First-principles data

optB86b-vdW gives NbIrCo in P63/mmc an atomic volume of 14.0 Å³ per atom.